Computed values

Q: What does r2SCAN+rVV10 give for a wurtzite-phase Al0.67Sc0.33N(0001) layer between two molybdenum (110) contacts held at the same potential (8 cation planes thick, ordered alloy with zigzag chains of the rarer cation, bcc Mo strained to fit the film, single domain, with Mg in place of all the outermost cations at its top interface, polarized toward the top interface) (remark: not checked against measurements; an interface reacted)?
A: The out-of-plane polarization in the film's middle as a share of the bulk's is 99 %.